[r2SCAN meta-GGA] MgCd2Se2Te (No. 8): E_f = -0.90 eV per atom
[r2SCAN meta-GGA] VGeW (No. 107): E_f = -0.02 eV per atom
[r2SCAN+SOC] TiPt2Ga (P63/mmc): E_f = -0.89 eV per atom
[PET-OMat-S (machine-learned potential)] BaAlAu2Ga (I-4m2): E_f = -0.58 eV per atom
[HSE06+D3(BJ)] GaSe (No. 194), optimized from the NiAs prototype (remark: doubtful: it includes the strain energy of another functional's geometry): E_f = -0.42 eV per atom [experiment: GaSe (phase not stated): formation enthalpy = -38 kcal/mol (298 K)]
[r2SCAN+D3(BJ)] Re2S3Se (No. 6): E_f = -0.46 eV per atom
[r2SCAN meta-GGA] CrCo2 (Immm) (remark: doubtful): E_f = 0.22 eV per atom
[PET-OMAD-S (machine-learned potential)] In4AlSb5 (No. 44): E_f = -0.08 eV per atom